Computed values

| crystal | case | functional | remark | EB(In 3d) − ⟨EB(In 3d, defect-free film)⟩ [eV] |
|---|---|---|---|---|
| reduced-density amorphous InGaZnO4 (ρ = 5.24 g cm⁻³) | In atom (neighbours O at 2.01, 2.02, 2.11 and 2.12 Å; nearest metal Ga at 3.24 Å; 2.64 Å from the defect) at interstitial H (charge +1; as a hydroxyl; nearest metals Zn at 2.4 Å, In at 2.6 Å, In at 2.9 Å, In at 3.1 Å and Ga at 3.2 Å) | r2SCAN ΔSCF | not checked against measurements; a learned potential made the glass; without the cell's charged background, about 0.2 eV higher per unit of positive charge | 0.65 |